Computed values

Formula; Symmetry; Case; Theory; Result
VZr2Pt2S10; P-3m1; -; SCAN+rVV10; "density of states within about 0.4 eV of the Fermi level 0.209 states/eV per atom; spin polarisation near the Fermi level 65.80 %; largest spin moment on one atom 1.347 μB"
In2Sn3S3Te3; R3m; on the lattice of In2Ge3S3Te3; MS1; density of states within about 0.4 eV of the Fermi level 0.289 states/eV per atom
As4Al2NSb5; Pm; -; HSE06; density of states within about 0.4 eV of the Fermi level 0.196 states/eV per atom
Nb3VO8; Pmmm; -; rSCAN; "density of states within about 0.4 eV of the Fermi level 0.406 states/eV per atom; spin polarisation near the Fermi level 46.66 %; largest spin moment on one atom 2.006 μB"